* initially bare Rh(100), after adsorbing 0.9 S per nm², 1.15 nm² cell: r²SCAN+rVV10 (remark: from a provisional projection; its electronic state is in doubt) ICOHP(S-Rh), mean for added S bonded to 4 Rh -2.76 eV, mean S-Rh bond order (ICOBI) for added S bonded to 4 Rh 0.44